Computed values

With LDA, we obtain for Cs2 Cu2 Hf1 Se4 (C222) (remark: doubtful: it includes the strain energy of another functional's geometry) a formation enthalpy of -0.99 eV per atom. Calculations on S6 Se1 Sn7 (R-3) with PBEsol yield a formation enthalpy of -0.46 eV per atom. Calculations on Cl1 H2 Li1 O1 (Pmma) with PBEsol yield a formation enthalpy of -1.43 eV per atom. Measurements on Cl1 H2 Li1 O1 (phase not stated) find a formation enthalpy of -170.31 kcal/mol (298 K). With rev-vdW-DF2, we obtain for Ba2SbVN4 (P4mm) a formation enthalpy of -0.56 eV per atom.